Calculated properties

TiSi2 (titanium disilicide) (Cmcm), bismuth diffusion by exchange with a vacancy, substituting for Si, with an Si vacancy partner, cell setting a < c < b, rich conditions bounded by the elemental phases or by spontaneous vacancy formation, other compounds neglected by RPBE on r2SCAN geometries (remark: the same calculation in r2SCAN missed its lab check; diffusion in real samples may be far faster) -> diffusion activation energy at the equilibrium vacancy concentration under Ti-rich conditions 0.26 eV, diffusion activation energy at the equilibrium vacancy concentration under Si-rich conditions 0.95 eV
TaSi2 (tantalum disilicide) (P6222), chromium diffusion by exchange with a vacancy, substitutional on the Ta site, paired with a Ta vacancy, chemical potentials limited by the elemental phases or spontaneous vacancy formation, competing compounds neglected by RPBE on r2SCAN geometries (remark: the same calculation in r2SCAN missed its lab check; an upper bound; a lower path may be missing; diffusion in real samples may be far faster) -> diffusion activation energy at the equilibrium vacancy concentration under Ta-rich conditions 8.21 eV, diffusion activation energy at the equilibrium vacancy concentration under Si-rich conditions 6.88 eV
OsAl (Pm-3m), zinc diffusion by exchange with a vacancy, substitutional on the Al site, paired with an Al vacancy, chemical potentials limited by the elemental phases or spontaneous vacancy formation, competing compounds neglected by optB86b-vdW on r2SCAN geometries (remark: the same calculation in r2SCAN missed its lab check; an upper bound; diffusion in real samples may be far faster) -> diffusion activation energy at the equilibrium vacancy concentration under Os-rich conditions 5.64 eV, diffusion activation energy at the equilibrium vacancy concentration under Al-rich conditions 6.38 eV
Ru (ruthenium) (P63/mmc), calcium diffusion by exchange with a vacancy, replacing ruthenium, with a ruthenium-site vacancy as its partner by RPBE on r2SCAN geometries (remark: the same calculation in r2SCAN missed its lab check on differences between solutes) -> Q with thermal equilibrium vacancies 3.94 eV, diffusion activation energy at constant vacancy concentration 1.29 eV
Re (rhenium) (P63/mmc), niobium diffusion by exchange with a vacancy, replacing rhenium, with a rhenium-site vacancy as its partner by r²SCAN (remark: this method missed its lab check on differences between solutes) -> Q with thermal equilibrium vacancies 4.56 eV, diffusion activation energy at constant vacancy concentration 1.31 eV
PtAl2 (platinum dialuminide) (Fm-3m), migration of the aluminum vacancy, self-diffusion, chemical potentials bounded by the elemental phases or spontaneous vacancy formation, competing compounds not considered by r²SCAN (remark: this method missed its lab check; diffusion in real samples may be far faster) -> diffusion activation energy at the equilibrium vacancy concentration under Pt-rich conditions 2.06 eV, diffusion activation energy at the equilibrium vacancy concentration under Al-rich conditions 3.51 eV
Ti2N (P42/mnm), In migration by the vacancy mechanism, on Ti's site, paired with a vacancy of Ti, rich limits set by the pure elements or spontaneous vacancies, ignoring other compounds by PBEsol on r2SCAN geometries (remark: the same calculation in r2SCAN missed its lab check; diffusion in real samples may be far faster) -> diffusion activation energy at the equilibrium vacancy concentration under Ti-rich conditions 5.44 eV, diffusion activation energy at the equilibrium vacancy concentration under N-rich conditions 3.23 eV
NbAl3 (niobium trialuminide) (I4/mmm), antimony diffusion by exchange with a vacancy, substitutional on the Al site, paired with an Al vacancy, chemical potentials limited by the elemental phases or spontaneous vacancy formation, competing compounds neglected by PBEsol on r2SCAN geometries (remark: the same calculation in r2SCAN missed its lab check; diffusion in real samples may be far faster) -> diffusion activation energy at the equilibrium vacancy concentration under Nb-rich conditions 2.02 eV, diffusion activation energy at the equilibrium vacancy concentration under Al-rich conditions 2.59 eV
TiSi (titanium monosilicide) (Pnma), rhodium diffusion by exchange with a vacancy, substituting for Si, with an Si vacancy partner, cell setting b < c < a, rich conditions bounded by the elemental phases or by spontaneous vacancy formation, other compounds neglected by RPBE on r2SCAN geometries (remark: the same calculation in r2SCAN missed its lab check; an upper bound; diffusion in real samples may be far faster) -> diffusion activation energy at the equilibrium vacancy concentration under Ti-rich conditions 2.90 eV, diffusion activation energy at the equilibrium vacancy concentration under Si-rich conditions 4.38 eV
Mo3Al (Pm-3n), gold diffusion by exchange with a vacancy, substitutional on the Mo site, paired with a Mo vacancy, chemical potentials limited by the elemental phases or spontaneous vacancy formation, competing compounds neglected by RPBE on r2SCAN geometries (remark: the same calculation in r2SCAN missed its lab check; an upper bound; diffusion in real samples may be far faster) -> diffusion activation energy at the equilibrium vacancy concentration under Mo-rich conditions 5.13 eV, diffusion activation energy at the equilibrium vacancy concentration under Al-rich conditions 4.83 eV
MoN (molybdenum mononitride) (Pnma), sodium diffusion by exchange with a vacancy, substituting for Mo, with an Mo vacancy partner, cell setting b < c < a, rich conditions bounded by the elemental phases or by spontaneous vacancy formation, other compounds neglected by r²SCAN (remark: this method missed its lab check; the perfect host can distort, which makes this less sure; a structure wasn't relaxed in its final electronic state; diffusion in real samples may be far faster) -> diffusion activation energy at the equilibrium vacancy concentration under Mo-rich conditions 3.58 eV, diffusion activation energy at the equilibrium vacancy concentration under N-rich conditions 2.55 eV
HfB2 (hafnium diboride) (P6/mmm), calcium diffusion by exchange with a vacancy, substitutional on the Hf site, paired with a Hf vacancy, chemical potentials limited by the elemental phases or spontaneous vacancy formation, competing compounds neglected by RPBE on r2SCAN geometries (remark: the same calculation in r2SCAN missed its lab check; may not be converged with the cell's size; diffusion in real samples may be far faster) -> diffusion activation energy at the equilibrium vacancy concentration under Hf-rich conditions 10.69 eV, diffusion activation energy at the equilibrium vacancy concentration under B-rich conditions 7.75 eV
Ti2CN (I41/amd), niobium diffusion by exchange with a vacancy, ordered alloy, substitutional on the Ti site, paired with a Ti vacancy by optB86b-vdW on r2SCAN geometries (remark: the same calculation in r2SCAN missed its lab check; diffusion in real samples may be far faster) -> activation energy for diffusion including the vacancy formation energy relative to bulk titanium 10.28 eV
RhAl (Pm-3m), Pt migration by the vacancy mechanism, on Al's site, paired with a vacancy of Al, rich limits set by the pure elements or spontaneous vacancies, ignoring other compounds by PBEsol on r2SCAN geometries (remark: the same calculation in r2SCAN missed its lab check; an upper bound; diffusion in real samples may be far faster) -> diffusion activation energy at the equilibrium vacancy concentration under Rh-rich conditions 2.68 eV, diffusion activation energy at the equilibrium vacancy concentration under Al-rich conditions 4.61 eV
ZrSi2 (Cmcm), Cu migration by the vacancy mechanism, on Si's site, paired with a vacancy of Si, axes c < a < b, rich limits set by the pure elements or spontaneous vacancies, ignoring other compounds by RPBE on r2SCAN geometries (remark: the same calculation in r2SCAN missed its lab check; diffusion in real samples may be far faster) -> diffusion activation energy at the equilibrium vacancy concentration under Zr-rich conditions 1.30 eV, diffusion activation energy at the equilibrium vacancy concentration under Si-rich conditions 2.13 eV
ZrC (Fm-3m), Y migration by the vacancy mechanism, on Zr's site, paired with a vacancy of Zr, rich limits set by the pure elements or spontaneous vacancies, ignoring other compounds by optB86b-vdW on r2SCAN geometries (remark: the same calculation in r2SCAN missed its lab check; a lower path may be missing; diffusion in real samples may be far faster) -> diffusion activation energy at the equilibrium vacancy concentration under Zr-rich conditions 11.85 eV, diffusion activation energy at the equilibrium vacancy concentration under C-rich conditions 10.67 eV
Ni3Si (trinickel silicide) (Pm-3m), germanium diffusion by exchange with a vacancy, starting pair Ge_Ni–V_Ni, lowest pair with Ge at Si's site, elemental or spontaneous-vacancy rich limits, no competing compounds by r²SCAN (remark: this method missed its lab check; an upper bound; diffusion in real samples may be far faster) -> diffusion activation energy at the equilibrium vacancy concentration under Ni-rich conditions 2.38 eV, diffusion activation energy at the equilibrium vacancy concentration under Si-rich conditions 1.80 eV
Nb4N3 (I4/mmm), indium diffusion by exchange with a vacancy, substitutional on the Nb site, paired with a Nb vacancy, chemical potentials limited by the elemental phases or spontaneous vacancy formation, competing compounds neglected by optB86b-vdW on r2SCAN geometries (remark: the same calculation in r2SCAN missed its lab check; diffusion in real samples may be far faster) -> diffusion activation energy at the equilibrium vacancy concentration under Nb-rich conditions 5.19 eV, diffusion activation energy at the equilibrium vacancy concentration under N-rich conditions 3.17 eV
Mo2C (Pbcn), K migration by the vacancy mechanism, on Mo's site, paired with a vacancy of Mo, axes a < c < b, rich limits set by the pure elements or spontaneous vacancies, ignoring other compounds by r²SCAN (remark: this method missed its lab check; diffusion in real samples may be far faster) -> diffusion activation energy at the equilibrium vacancy concentration under Mo-rich conditions 4.60 eV, diffusion activation energy at the equilibrium vacancy concentration under C-rich conditions 4.35 eV
RhSi (rhodium silicide) (Pnma), lithium diffusion by exchange with a vacancy, substitutional on the Si site, paired with a Si vacancy, b < a < c setting, chemical potentials limited by the elemental phases or spontaneous vacancy formation, competing compounds neglected by PBEsol on r2SCAN geometries (remark: the same calculation in r2SCAN missed its lab check; diffusion in real samples may be far faster) -> diffusion activation energy at the equilibrium vacancy concentration under Rh-rich conditions 2.10 eV, diffusion activation energy at the equilibrium vacancy concentration under Si-rich conditions 3.87 eV
HfC (hafnium carbide) (Fm-3m), manganese diffusion by exchange with a vacancy, substitutional on the C site, paired with a C vacancy, chemical potentials limited by the elemental phases or spontaneous vacancy formation, competing compounds neglected by r²SCAN (remark: this method missed its lab check; diffusion in real samples may be far faster) -> diffusion activation energy at the equilibrium vacancy concentration under Hf-rich conditions 2.54 eV, diffusion activation energy at the equilibrium vacancy concentration under C-rich conditions 3.98 eV
Ru2Al3 (I4/mmm), gold diffusion by exchange with a vacancy, substitutional on the Ru site, paired with a Ru vacancy, chemical potentials limited by the elemental phases or spontaneous vacancy formation, competing compounds neglected by RPBE on r2SCAN geometries (remark: the same calculation in r2SCAN missed its lab check; an upper bound; diffusion in real samples may be far faster) -> diffusion activation energy at the equilibrium vacancy concentration under Ru-rich conditions 5.23 eV, diffusion activation energy at the equilibrium vacancy concentration under Al-rich conditions 3.55 eV
RuSi (ruthenium monosilicide) (Pm-3m), calcium diffusion by exchange with a vacancy, substitutional on the Ru site, paired with a Ru vacancy, chemical potentials limited by the elemental phases or spontaneous vacancy formation, competing compounds neglected by r²SCAN (remark: this method missed its lab check; may not be converged with the cell's size; an upper bound; diffusion in real samples may be far faster) -> diffusion activation energy at the equilibrium vacancy concentration under Ru-rich conditions 3.87 eV, diffusion activation energy at the equilibrium vacancy concentration under Si-rich conditions 3.60 eV
Ni2Si (dinickel silicide) (Pnma), molybdenum diffusion by exchange with a vacancy, substitutional on the Ni site, paired with a Ni vacancy, b < a < c setting, chemical potentials limited by the elemental phases or spontaneous vacancy formation, competing compounds neglected by PBEsol on r2SCAN geometries (remark: the same calculation in r2SCAN missed its lab check; diffusion in real samples may be far faster) -> diffusion activation energy at the equilibrium vacancy concentration under Ni-rich conditions 2.92 eV, diffusion activation energy at the equilibrium vacancy concentration under Si-rich conditions 1.98 eV
Al3Sc (scandium trialuminide) (Pm-3m), antimony diffusion by exchange with a vacancy, substitutional on the Al site, paired with an Al vacancy, chemical potentials limited by the elemental phases or spontaneous vacancy formation, competing compounds neglected by PBEsol on r2SCAN geometries (remark: the same calculation in r2SCAN missed its lab check; diffusion in real samples may be far faster) -> diffusion activation energy at the equilibrium vacancy concentration under Al-rich conditions 2.25 eV, diffusion activation energy at the equilibrium vacancy concentration under Sc-rich conditions 1.62 eV
Ta2C (P-3m1), Ge migration by the vacancy mechanism, on Ta's site, paired with a vacancy of Ta, rich limits set by the pure elements or spontaneous vacancies, ignoring other compounds by r²SCAN (remark: this method missed its lab check; diffusion in real samples may be far faster) -> diffusion activation energy at the equilibrium vacancy concentration under Ta-rich conditions 8.31 eV, diffusion activation energy at the equilibrium vacancy concentration under C-rich conditions 7.21 eV
ScAl (Pm-3m), lanthanum diffusion by exchange with a vacancy, substitutional on the Sc site, paired with a Sc vacancy, chemical potentials limited by the elemental phases or spontaneous vacancy formation, competing compounds neglected by optB86b-vdW on r2SCAN geometries (remark: the same calculation in r2SCAN missed its lab check; the whole cell distorts, so it may depend on the cell's size; may not be converged with the cell's size; an upper bound; diffusion in real samples may be far faster) -> diffusion activation energy at the equilibrium vacancy concentration under Sc-rich conditions 2.69 eV, diffusion activation energy at the equilibrium vacancy concentration under Al-rich conditions 1.74 eV
VN (vanadium nitride) (P-6m2), rhenium diffusion by exchange with a vacancy, substitutional on the V site, paired with a V vacancy, chemical potentials limited by the elemental phases or spontaneous vacancy formation, competing compounds neglected by r²SCAN (remark: this method missed its lab check; diffusion in real samples may be far faster) -> diffusion activation energy at the equilibrium vacancy concentration under V-rich conditions 7.36 eV, diffusion activation energy at the equilibrium vacancy concentration under N-rich conditions 4.65 eV
RuAl (ruthenium aluminide) (Pm-3m), calcium diffusion by exchange with a vacancy, substitutional on the Al site, paired with an Al vacancy, chemical potentials limited by the elemental phases or spontaneous vacancy formation, competing compounds neglected by RPBE on r2SCAN geometries (remark: the same calculation in r2SCAN missed its lab check; an upper bound; the vacancy wasn't relaxed in its final electronic state; diffusion in real samples may be far faster) -> diffusion activation energy at the equilibrium vacancy concentration under Ru-rich conditions 4.97 eV, diffusion activation energy at the equilibrium vacancy concentration under Al-rich conditions 6.24 eV
Ti5Si3 (pentatitanium trisilicide) (P63/mcm), gallium diffusion by exchange with a vacancy, substitutional on the Ti site, paired with a Ti vacancy, chemical potentials limited by the elemental phases or spontaneous vacancy formation, competing compounds neglected by r²SCAN (remark: this method missed its lab check; an upper bound; diffusion in real samples may be far faster) -> diffusion activation energy at the equilibrium vacancy concentration under Ti-rich conditions 5.12 eV, diffusion activation energy at the equilibrium vacancy concentration under Si-rich conditions 3.82 eV
Ta (tantalum) (Im-3m), antimony diffusion by exchange with a vacancy, replacing tantalum, with a tantalum-site vacancy as its partner by optB86b-vdW on r2SCAN geometries (remark: the same calculation in r2SCAN missed its lab check on differences between solutes) -> Q with thermal equilibrium vacancies 3.70 eV, diffusion activation energy at constant vacancy concentration 0.51 eV
Nb2N (P-31m), Ir migration by the vacancy mechanism, on Nb's site, paired with a vacancy of Nb, rich limits set by the pure elements or spontaneous vacancies, ignoring other compounds by r²SCAN (remark: this method missed its lab check; diffusion in real samples may be far faster) -> diffusion activation energy at the equilibrium vacancy concentration under Nb-rich conditions 5.32 eV, diffusion activation energy at the equilibrium vacancy concentration under N-rich conditions 3.74 eV